Computed values

Formula & Space group & Functional & Result \\
\hline
Sr$_2$Y$_2$O$_5$ & Pbam, orthorhombic & PET-MAD, harmonic, on a structure that the potential relaxed and DFT didn't & lowest optical phonon at Γ (negative if imaginary) by a learned potential 55 cm⁻¹; highest phonon at Γ without the LO shift by a learned potential 584 cm⁻¹; lowest phonon among the waves that double the cell (negative if imaginary) by a learned potential 33 cm⁻¹; most imaginary phonon (negative, or 0 if there is none) by a learned potential 0 cm⁻¹; top of the phonon spectrum by a learned potential 593 cm⁻¹; mean phonon frequency by a learned potential 272 cm⁻¹ \\
YCu$_3$O$_6$ & C2/c, monoclinic & PET-MAD, harmonic, on a structure that the potential relaxed and DFT didn't & lowest optical phonon at Γ (negative if imaginary) by a learned potential 83 cm⁻¹; highest phonon at Γ without the LO shift by a learned potential 707 cm⁻¹; lowest phonon among the waves that double the cell (negative if imaginary) by a learned potential 54 cm⁻¹; most imaginary phonon (negative, or 0 if there is none) by a learned potential 0 cm⁻¹; top of the phonon spectrum by a learned potential 707 cm⁻¹; mean phonon frequency by a learned potential 362 cm⁻¹ \\
Ca$_5$GeP$_2$ & Cmcm, orthorhombic & PET-MAD, harmonic, on a structure that the potential relaxed and DFT didn't & lowest optical phonon at Γ (negative if imaginary) by a learned potential -52 cm⁻¹; highest phonon at Γ without the LO shift by a learned potential 302 cm⁻¹; lowest phonon among the waves that double the cell (negative if imaginary) by a learned potential -51 cm⁻¹; most imaginary phonon (negative, or 0 if there is none) by a learned potential -52 cm⁻¹; top of the phonon spectrum by a learned potential 310 cm⁻¹ \\
MnRhZrO$_5$ & P2$_1$/c, monoclinic & PET-OMat, harmonic, on a structure that the potential relaxed and DFT didn't & lowest optical phonon at Γ (negative if imaginary) by a learned potential -199 cm⁻¹; highest phonon at Γ without the LO shift by a learned potential 760 cm⁻¹; lowest phonon among the waves that double the cell (negative if imaginary) by a learned potential -199 cm⁻¹; most imaginary phonon (negative, or 0 if there is none) by a learned potential -199 cm⁻¹; top of the phonon spectrum by a learned potential 760 cm⁻¹ \\
GaNbO$_3$ & Pc, monoclinic & PET-MAD, harmonic, on a structure that the potential relaxed and DFT didn't & lowest optical phonon at Γ (negative if imaginary) by a learned potential 24 cm⁻¹; highest phonon at Γ without the LO shift by a learned potential 769 cm⁻¹; lowest phonon among the waves that double the cell (negative if imaginary) by a learned potential 11 cm⁻¹; most imaginary phonon (negative, or 0 if there is none) by a learned potential 0 cm⁻¹; top of the phonon spectrum by a learned potential 769 cm⁻¹; mean phonon frequency by a learned potential 336 cm⁻¹ \\
Ge3MoO6 & R-3 & PET-OMat, harmonic, on a structure that the potential relaxed and DFT didn't & lowest optical phonon at Γ (negative if imaginary) by a learned potential -65 cm⁻¹; highest phonon at Γ without the LO shift by a learned potential 884 cm⁻¹; lowest phonon among the waves that double the cell (negative if imaginary) by a learned potential -63 cm⁻¹; most imaginary phonon (negative, or 0 if there is none) by a learned potential -65 cm⁻¹; top of the phonon spectrum by a learned potential 897 cm⁻¹ \\
Sr3RhO5 & Immm & PET-OMat, harmonic, on a structure that the potential relaxed and DFT didn't & lowest optical phonon at Γ (negative if imaginary) by a learned potential -37 cm⁻¹; highest phonon at Γ without the LO shift by a learned potential 715 cm⁻¹; lowest phonon among the waves that double the cell (negative if imaginary) by a learned potential -169 cm⁻¹; most imaginary phonon (negative, or 0 if there is none) by a learned potential -169 cm⁻¹; top of the phonon spectrum by a learned potential 780 cm⁻¹ \\
Sc3RhB2 & Pmmm & PET-OMat, harmonic, on a structure that the potential relaxed and DFT didn't & lowest optical phonon at Γ (negative if imaginary) by a learned potential 10 cm⁻¹; highest phonon at Γ without the LO shift by a learned potential 764 cm⁻¹; lowest phonon among the waves that double the cell (negative if imaginary) by a learned potential 5 cm⁻¹; most imaginary phonon (negative, or 0 if there is none) by a learned potential 0 cm⁻¹; top of the phonon spectrum by a learned potential 769 cm⁻¹; mean phonon frequency by a learned potential 316 cm⁻¹ \\
Mo$_5$O$_{12}$ & Pbcn, orthorhombic & a learned potential, harmonic, on a structure that the potential relaxed and DFT didn't & lowest optical phonon at Γ (negative if imaginary) by a learned potential 34 cm⁻¹; highest phonon at Γ without the LO shift by a learned potential 927 cm⁻¹; lowest phonon among the waves that double the cell (negative if imaginary) by a learned potential 17 cm⁻¹; most imaginary phonon (negative, or 0 if there is none) by a learned potential 0 cm⁻¹; top of the phonon spectrum by a learned potential 927 cm⁻¹; mean phonon frequency by a learned potential 383 cm⁻¹ \\
TaBF$_8$ & P2$_1$, monoclinic & PET-MAD, harmonic, on a structure that the potential relaxed and DFT didn't & lowest optical phonon at Γ (negative if imaginary) by a learned potential 36 cm⁻¹; highest phonon at Γ without the LO shift by a learned potential 1428 cm⁻¹; lowest phonon among the waves that double the cell (negative if imaginary) by a learned potential 13 cm⁻¹; top of the phonon spectrum by a learned potential 1460 cm⁻¹ \\
MoNiIrSi2 & P21/m & PET-MAD, harmonic, on a structure that the potential relaxed and DFT didn't & lowest optical phonon at Γ (negative if imaginary) by a learned potential 4 cm⁻¹; highest phonon at Γ without the LO shift by a learned potential 485 cm⁻¹; lowest phonon among the waves that double the cell (negative if imaginary) by a learned potential -5 cm⁻¹; top of the phonon spectrum by a learned potential 508 cm⁻¹ \\
Ru$_2$Cu$_3$ & P2/m, monoclinic & PET-MAD, harmonic, on a structure that the potential relaxed and DFT didn't & lowest optical phonon at Γ (negative if imaginary) by a learned potential 5 cm⁻¹; highest phonon at Γ without the LO shift by a learned potential 276 cm⁻¹; lowest phonon among the waves that double the cell (negative if imaginary) by a learned potential 3 cm⁻¹; most imaginary phonon (negative, or 0 if there is none) by a learned potential 0 cm⁻¹; top of the phonon spectrum by a learned potential 276 cm⁻¹; mean phonon frequency by a learned potential 172 cm⁻¹ \\
Sr$_3$LaWN$_5$ & P-1, triclinic & PET-MAD, harmonic, on a structure that the potential relaxed and DFT didn't & lowest optical phonon at Γ (negative if imaginary) by a learned potential 64 cm⁻¹; highest phonon at Γ without the LO shift by a learned potential 864 cm⁻¹; lowest phonon among the waves that double the cell (negative if imaginary) by a learned potential 37 cm⁻¹; most imaginary phonon (negative, or 0 if there is none) by a learned potential 0 cm⁻¹; top of the phonon spectrum by a learned potential 886 cm⁻¹; mean phonon frequency by a learned potential 292 cm⁻¹ \\
SnNbF6 & Cmce & PET-MAD, harmonic, on a structure that the potential relaxed and DFT didn't & lowest optical phonon at Γ (negative if imaginary) by a learned potential 49 cm⁻¹; highest phonon at Γ without the LO shift by a learned potential 568 cm⁻¹; lowest phonon among the waves that double the cell (negative if imaginary) by a learned potential 29 cm⁻¹; most imaginary phonon (negative, or 0 if there is none) by a learned potential 0 cm⁻¹; top of the phonon spectrum by a learned potential 568 cm⁻¹; mean phonon frequency by a learned potential 266 cm⁻¹ \\
Ba$_3$RuO$_5$ & Pnnm, orthorhombic & PET-OMat, harmonic, on a structure that the potential relaxed and DFT didn't & lowest optical phonon at Γ (negative if imaginary) by a learned potential 50 cm⁻¹; highest phonon at Γ without the LO shift by a learned potential 506 cm⁻¹; lowest phonon among the waves that double the cell (negative if imaginary) by a learned potential 30 cm⁻¹; most imaginary phonon (negative, or 0 if there is none) by a learned potential 0 cm⁻¹; top of the phonon spectrum by a learned potential 585 cm⁻¹; mean phonon frequency by a learned potential 233 cm⁻¹ \\
Gd$_3$Ni$_2$Pb & Pnma, orthorhombic & PET-OMat, harmonic, on a structure that the potential relaxed and DFT didn't & lowest optical phonon at Γ (negative if imaginary) by a learned potential 40 cm⁻¹; highest phonon at Γ without the LO shift by a learned potential 172 cm⁻¹; lowest phonon among the waves that double the cell (negative if imaginary) by a learned potential 24 cm⁻¹; most imaginary phonon (negative, or 0 if there is none) by a learned potential 0 cm⁻¹; top of the phonon spectrum by a learned potential 186 cm⁻¹; mean phonon frequency by a learned potential 96 cm⁻¹ \\